Calculated properties

methylated amorphous SiO2 (a model of SiOCH), with 2.8 Si-CH3 and 1.4 OH per nm², reaction O-H* + SiH2I2 → O-SiH2I* + HI, 1.45 nm² cell by r2SCAN+rVV10 (remark: this method missed its lab check on barriers; one patch of a glass that a learned potential made; the slab may have a lower form) -> activation barrier from the adsorbed state 0.83 eV, transition-state energy referenced to the reactants at infinite separation 0.27 eV
bare (001) face of TiSi$_{2}$ in the C54 structure (Strukturbericht notation), reaction RuCpEt(CO)2 → Ru(C5H5)Et(CO)* + CO* (RuCpEt(CO)2 = dicarbonyl(cyclopentadienyl)(ethyl)ruthenium), simulation cell cross-section 1.57 nm² by rev-vdW-DF2//r2SCAN+rVV10 (remark: r2SCAN+rVV10 missed its lab check on barriers; a higher saddle may lie on the way; includes a rearrangement of the surface; other bonds change too; the adsorbed molecule has a nearly broken bond; the slab has a lower form) -> activation barrier from the adsorbed state 0.12 eV
amorphous Si3N4 with 4.3 NH2 and 4.3 NH per nm², etch step (*N)3SiF + H2O(g) → (*N)2SiF(OH) + *NH (H2O breaking the Si-N back bond), Si site with initial d(Si–F) = 1.59 Å and d(Si–N) = 1.73, 1.76, 1.78 Å, 1.16 nm² supercell by r2SCAN+rVV10 (remark: this method missed its lab check on barriers; its edge-sharing tetrahedra may be unusually reactive; one patch of a glass that a learned potential made; one site of one small amorphous model; the surface is metastable, as it has a lower form) -> activation energy from the adsorbed state 0.98 eV, energy of the TS referenced to the separated reactants 0.34 eV, E$_{b}$,rev 1.98 eV
OH/H-terminated Si(100)-(2×1), one of each per dimer, with all OH groups on the same side of the dimer row, reaction O-H* + O-Si(SiCl3)Cl2* → (O)2Si(SiCl3)Cl* + HCl (later ligand exchange; following O-H* + Si2Cl6 → O-Si(SiCl3)Cl2* + HCl; the grafted Si is bonded to one O of the surface; SiCl3 = trichlorosilyl), periodic surface cell, 1.18 nm² by r2SCAN+rVV10 (remark: this method missed its lab check on barriers; may be largely strain) -> activation barrier 1.11 eV, reverse barrier from the adsorbed products 0.34 eV
bare Co(0001) surface, reaction C2H3O2* → CH3* + CO2 at a full inhibitor layer of acetic acid (bound by AcOH → C2H3O2* + ½ H2; 6.8 per nm²), simulation cell cross-section 1.47 nm² by rev-vdW-DF2//r2SCAN+rVV10 (remark: r2SCAN+rVV10 missed its lab check on layers' densities and losses; other bonds change too) -> activation energy 2.19 eV, ΔE$_{rxn}$ to the adsorbed products 1.44 eV, ΔE$_{r}$ (gaseous product desorbed) 1.20 eV, energy of desorption of the volatile product -0.24 eV
otherwise H-terminated Si(001)-(2×1), reaction SiH2Cl2(g) → SiH2Cl* + Cl* (dissociative adsorption; SiH2Cl goes to the Si atom and Cl to the Ga atom) at the two atoms of one dimer (bare Si and bare Ga), periodic surface cell, 2.36 nm² by RPBE//r2SCAN+rVV10 (remark: r2SCAN+rVV10 missed its lab check on barriers) -> activation energy from the adsorbed state 0.50 eV, apparent barrier referenced to separated reactants 0.60 eV, energy barrier of the reverse step 1.07 eV, overall energy barrier (largest rise from any state to a later one) 0.60 eV
Cl-covered Si0.75Ge0.25(001)-2×1, strained to the lattice of Si (−1.0%), reaction SiCl2(g) + Cl* → SiCl3* (insertion in a surface bond) at a surface Si atom, 2.36 nm² cell by ωB97M-V//r2SCAN+rVV10 with a CCSD(T) cluster correction (remark: not checked against measurements; one random arrangement of the alloy) -> activation energy from the adsorbed state 0.51 eV, apparent barrier referenced to separated reactants 0.23 eV, energy barrier of the reverse step 1.86 eV, overall energy barrier (largest rise from any state to a later one) 0.51 eV
otherwise H-covered Si(001)-2×1, with one Sn atom just under the site, reaction Cl* + H* → HCl(g) (recombinative desorption) at neighbouring atoms of two dimers in one row (Si-Cl and Si-H), 2.36 nm² cell by RPBE//r2SCAN+rVV10 (remark: r2SCAN+rVV10 missed its lab check on barriers; a lower path may exist) -> activation barrier 2.72 eV, reverse barrier from the adsorbed products -0.05 eV, overall energy barrier including desorption (largest rise from any state to a later one) 2.78 eV
adsorbate-free GaP(110), reaction Mg (adatom) + Ga (top layer) → Mg (top layer) + Ga (adatom) (an adatom's exchange into the top layer), periodic surface cell, 1.25 nm² by HSE06-D3(BJ)//r2SCAN+rVV10 (remark: not checked against measurements) -> activation barrier 1.31 eV, backward barrier from an intermediate 1.26 eV
bare Mo(110), reaction MoO2Cl2 → MoO2Cl* + Cl* at a full inhibitor layer of HCOOH (bound by HCOOH → CHO2* + ½ H2; 7.2 per nm²), 1.54 nm² cell by optB88-vdW//r2SCAN+rVV10 (remark: not checked against measurements; the adsorbed precursor is ionized, so this holds only at about one per cell; the top may be a constrained point on the way into the layer) -> activation barrier from the adsorbed state 1.55 eV
adsorbate-free InAs(110), reaction Ga(CH3)3(g) → Ga(CH3)2* + CH3* (dissociative adsorption; Ga(CH3)2 goes to the As atom and CH3 to the In atom) at two bonded surface atoms (bare In and bare As), periodic surface cell, 1.57 nm² by HSE06-D3(BJ)//r2SCAN+rVV10 (remark: r2SCAN+rVV10 missed its lab check on barriers) -> activation energy from the adsorbed state 0.43 eV, apparent barrier referenced to separated reactants -0.76 eV, energy barrier of the reverse step 0.60 eV, overall energy barrier (largest rise from any state to a later one) 0.43 eV
Re(0001) with a terrace F density of 3.8 per nm², etch step *ReF2 + *F → ReF3(g) (the Re is an adatom, and takes F from the terrace), 1.05 nm^2 surface supercell by rev-vdW-DF2//r2SCAN+rVV10 (remark: not checked against measurements) -> activation barrier 0.56 eV
clean GaAs(001)-β2(2×4), reaction Ga(CH3)3(g) → Ga(CH3)2* + CH3* (dissociative adsorption) at the two atoms of one dimer (bare As and bare As), the dimer is a top one, 2.55 nm² cell by r2SCAN+rVV10 (remark: this method missed its lab check on barriers; a barrierless path may exist) -> activation energy from the adsorbed state 1.29 eV, apparent barrier referenced to separated reactants 0.68 eV, energy barrier of the reverse step 1.95 eV, overall energy barrier (largest rise from any state to a later one) 1.29 eV
clean In$_{0.5}$Ga$_{0.5}$As(110) slab, etch step *AsH2 + *AsH → *As + AsH3(g) (AsH3 forming from AsH2 and a neighbouring AsH; once the site has reacted with 3 HF), 1.46 nm^2 surface supercell by ωB97M-V//r2SCAN+rVV10 (remark: not checked against measurements; a higher saddle may lie on the way; the alloy is an ordered stand-in; the initial surface may have a lower form; the saddle covers only a later part of the step) -> activation barrier 1.13 eV
bare Pt(111) surface, reaction RuCp2 → C10H9Ru* + H* (by C-H scission; RuCp2 = bis(cyclopentadienyl)ruthenium), simulation cell cross-section 1.07 nm² by optB88-vdW//r2SCAN+rVV10 (remark: r2SCAN+rVV10 missed its lab check on barriers; a higher saddle may lie on the way; crowded by its periodic images; its electronic state is in doubt; the adsorbed molecule has a nearly broken bond) -> activation barrier from the adsorbed state 1.04 eV
amorphous-phase MgSiO$_{3}$, reaction Si-O + H2O → Si-OH + H-O of one molecule with one Si-O bond, at one 1.6 Å bond of the attacked SiO4 unit, selected for low transition-state energy, the leaving O bound to 1 Si and 3 Mg at 116°, 118° and 139° from the bond by PBE0-D3(BJ) on r2SCAN+rVV10 geometries (remark: barely checked against measurements; a learned potential made the glass; other bonds change too; probably about 0.2 eV too low, to judge by coupled cluster on molecules; the search is unsure in glasses with a metal; includes the molecule's move from another atom, where it may react more easily; the attacked bond doesn't fully break) -> reaction barrier measured from the molecule's most stable state beside the bond 1.24 eV
bare Cu(111) surface, reaction SiMe3(NHSiMe3) → C6H18NSi2* + H* (by C-H scission; SiMe3(NHSiMe3) = hexamethyldisilazane), simulation cell cross-section 0.88 nm² by rev-vdW-DF2//r2SCAN+rVV10 (remark: r2SCAN+rVV10 missed its lab check on barriers; crowded by its periodic images) -> activation barrier from the adsorbed state 1.38 eV, transition-state energy referenced to the reactants at infinite separation 0.75 eV
amorphous Al2O3 with 7.2 OH per nm², reaction CH3O3S* + H2 → MeSO3H + H* at a full inhibitor layer of methanesulfonic acid (bound by MeSO3H + OH* → CH3SO3* + H2O; 3.6 per nm²), 1.11 nm² cell by rev-vdW-DF2//r2SCAN+rVV10 (remark: r2SCAN+rVV10 missed its lab check on layers' densities and losses; a lower path may exist; one patch of a glass that a learned potential made; the reference surface relaxed to a lower form; the slab has a lower form) -> activation barrier from the adsorbed state 2.09 eV, transition-state energy referenced to the reactants at infinite separation 2.01 eV
bare Ru(0001) surface, reaction F* + SiF3* → SiF4 (ligand's removal by a reducing agent's fragment; following SiF4 → SiF3* + F*; the grafted Si is bonded to three Ru of the surface), periodic surface cell, 1.01 nm² by rev-vdW-DF2//r2SCAN+rVV10 (remark: not checked against measurements) -> activation barrier 0.28 eV, reverse barrier from the adsorbed products 0.09 eV
amorphous TiO2 with 4.1 OH per nm², reaction C2H3O2* + H2O → AcOH + OH* at a full inhibitor layer of acetic acid (bound by AcOH + OH* → C2H3O2* + H2O; 4.1 per nm²), 1.46 nm² cell by r2SCAN+rVV10 (remark: this method missed its lab check on layers' densities and losses; includes a rearrangement of the surface; one patch of a glass that a learned potential made) -> activation barrier from the adsorbed state 0.00 eV
AlN(0001) with a mixed 3:1 NH$_{2}$:NH$_{3}$ termination, one group on every top Al atom, reaction Ru(chd)(CO)3 → Ru(chd)(CO)2* + CO (Ru(chd)(CO)3 = tricarbonyl(1,3-cyclohexadiene)ruthenium), simulation cell cross-section 1.00 nm² by ωB97M-V//r2SCAN+rVV10 (remark: r2SCAN+rVV10 missed its lab check on barriers; the polar slab has an unscreened field) -> activation barrier from the adsorbed state 2.03 eV, transition-state energy referenced to the reactants at infinite separation 1.34 eV
fluorinated monoclinic ZrO2(-111), with 18.0 F per nm², etch step *ZrF5 + HF(g) → *ZrF5-F + H (on 1 O) (HF splitting its H-F bond), supercell cross-section 1.33 nm² by RPBE//r2SCAN+rVV10 (remark: not checked against measurements; a lower path may exist; a surface atom is also pulled from its site; the surface is metastable, as it has a lower form) -> activation energy from the adsorbed state 1.11 eV, ΔE‡ measured from the separated reactants 1.12 eV, E$_{a}$ (reverse) 0.74 eV
otherwise H-terminated Si(110), reaction PH3(g) → PH2* + H* (dissociative adsorption) at two bonded surface atoms (bare Ge and bare Ge), periodic surface cell, 1.25 nm² by rev-vdW-DF2//r2SCAN+rVV10 (remark: r2SCAN+rVV10 missed its lab check on barriers) -> activation energy from the adsorbed state 0.79 eV, apparent barrier referenced to separated reactants 0.05 eV, energy barrier of the reverse step 1.46 eV
bare W(110) surface, reaction MoOF4 → MoOF3* + F* at a full inhibitor layer of acetic acid (bound by AcOH → C2H3O2* + ½ H2; 7.4 per nm²), simulation cell cross-section 1.48 nm² by rev-vdW-DF2//r2SCAN+rVV10 (remark: not checked against measurements; an unconfirmed saddle; its electronic state is in doubt; the adsorbed precursor is ionized, so this holds only at about one per cell; the inhibitors move aside, over an unknown barrier; the top may be a constrained point on the way into the layer) -> activation barrier from the adsorbed state 2.40 eV
TiN(100) (clean surface), reaction [C4H10O3P]* + Ru(tmm)(CO)3 → [C4H10O3P]Ru(tmm)(CO)2* + CO (Ru(tmm)(CO)3 = tricarbonyl(trimethylenemethane)ruthenium) at a full inhibitor layer of butylphosphonic acid (bound by BuPO3H2 → PC4H10O3* + ½ H2; 5.6 per nm²), simulation cell cross-section 1.78 nm² by r2SCAN+rVV10 (remark: not checked against measurements; from a constrained structure, not a true saddle; its electronic state is in doubt) -> activation barrier from the adsorbed state 9.23 eV
otherwise H-terminated Ge(110), reaction AsH3(g) → AsH2* + H* (dissociative adsorption) at two bonded surface atoms (bare Ge and bare Ge), periodic surface cell, 1.36 nm² by r2SCAN+rVV10 (remark: this method missed its lab check on barriers) -> activation energy from the adsorbed state 0.66 eV, apparent barrier referenced to separated reactants 0.00 eV, energy barrier of the reverse step 1.82 eV
amorphous HfO2 with 6.7 OH per nm², reaction Ru(cymene)(chd) → Ru(cymene)* + chd (Ru(cymene)(chd) = (1,3-cyclohexadiene)(p-cymene)ruthenium), 1.19 nm² cell by rev-vdW-DF2//r2SCAN+rVV10 (remark: r2SCAN+rVV10 missed its lab check on barriers; a lower path may exist; crowded by its periodic images; one patch of a glass that a learned potential made) -> activation barrier from the adsorbed state 3.23 eV, transition-state energy referenced to the reactants at infinite separation 2.08 eV
amorphous Si2N2O with 1.7 NH2, 3.4 OH and 3.4 NH per nm², reaction Mo(CO)6 → Mo(CO)5* + CO, 1.18 nm² cell by r2SCAN+rVV10 (remark: this method missed its lab check on barriers; its edge-sharing tetrahedra may be unusually reactive; one patch of a glass that a learned potential made; the slab has a lower form) -> activation barrier from the adsorbed state 1.20 eV, transition-state energy referenced to the reactants at infinite separation 0.57 eV
(01$\bar{1}$2) face of α-AlF$_{3}$ after addition of one AlF$_{3}$ formula unit, ligand transfer F* + Al(CH3)3 → CH3* + AlF(CH3)2, which hands CH3 to the added Al atom (originally bonded to 5 F), 1.92 nm^2 surface supercell by r2SCAN+rVV10 (remark: this method missed its lab check on barriers; a higher saddle may lie on the way; much of the barrier may be the way back from a partly reacted state; the barrier may be largely the molecule's release from another site) -> activation energy from the adsorbed state 1.54 eV, energy of the TS referenced to the separated reactants -0.42 eV, reverse barrier from the adsorbed products 2.06 eV, overall barrier including desorption (largest rise from any state to a later one) 2.17 eV
(001) facet of CuCl$_{2}$, ligand transfer Cl* + Zn(C2H5)2 → C2H5* + ZnCl(C2H5), which hands C2H5 to a top Cu atom (originally bonded to 4 Cl), 1.67 nm^2 surface supercell by RPBE//r2SCAN+rVV10 (remark: r2SCAN+rVV10 missed its lab check on barriers; a barrierless path may exist; a higher saddle may lie on the way; a lower magnetic state may exist; a spin crossing wasn't calculated; its electronic state is in doubt) -> activation energy from the adsorbed state 0.83 eV, energy of the TS referenced to the separated reactants 0.91 eV, reverse barrier from the adsorbed products 0.99 eV
hydrogenated amorphous silicon, with 10% H (modelled as H12Si108), reaction Si-H + HF → Si-F + H2 of one molecule with one Si-H bond, at one 1.49 Å bond picked for a low transition state, with the attacked Si bonded to H at 1.49, H at 1.49, Si at 2.30 and Si at 2.30 Å, and the leaving H to Si at 1.49 Å, the 1st of 2 such by r2SCAN+rVV10 (remark: barely checked against measurements; a learned potential made the glass; other bonds change too; probably about 0.2 eV too low, to judge by coupled cluster on molecules; the highest of 2 saddles) -> reaction barrier measured from the molecule's most stable state beside the bond 1.32 eV
fluorinated bixbyite In2O3(111), with 3.4 F per nm², ligand transfer F* + HCl → Cl* + HF, which hands Cl to a top In atom (originally bonded to 3 O and 3 F), 1.78 nm² cell by rev-vdW-DF2//r2SCAN+rVV10 (remark: r2SCAN+rVV10 missed its lab check on barriers; a barrierless path may exist) -> activation energy from the adsorbed state 0.36 eV, energy of the TS referenced to the separated reactants 0.20 eV, reverse barrier from the adsorbed products 1.48 eV, overall barrier including desorption (largest rise from any state to a later one) 0.91 eV